DFT results

| Compound | Method | Remark | Result |
|---|---|---|---|
| Al(CH<sub>3</sub>)<sub>3</sub>Cl* + Cu* ⟶ Al(CH<sub>3</sub>)<sub>2</sub>Cl* + Cu(CH<sub>3</sub>)* on the mixed Al-Cu termination of the θ phase of CuAl<sub>2</sub>, (101) face | rev-vdW-DF2 | the barrier may be too low, as DFT didn't follow the whole path | TS Al···C distance (bond cleavage) 2.82 Å; C–Cu distance in the transition state, forming bond 2.63 Å; magnitude of the TS imaginary frequency with the slab atoms held fixed 45 cm⁻¹; Bader charge on the adsorbate in the transition state (net) -1.63 e; ΔE<sub>ZPE</sub>‡ for the forward reaction 0.00 eV |
| the reaction Al(CH3)ClF* → AlClF* + CH3* on Al-terminated D023-ZrAl3(110) | rev-vdW-DF2 | - | TS Al···C distance (bond cleavage) 2.47 Å; magnitude of the TS imaginary frequency with the slab atoms held fixed 66 cm⁻¹; Bader charge on the adsorbate in the transition state (net) -1.30 e; ΔE<sub>ZPE</sub>‡ for the forward reaction -0.01 eV |